## Cd2Zn2SeTe3 (R3m), (11-20) facet, slab thickness = 11.1 Å
r2SCAN+D3(BJ) results
CBM depth below vacuum: 3.91 eV

## GeSiO4 (C2221), (110) surface, 15.0 Å film
DFT (PBE) results
CBM depth below vacuum: 4.49 eV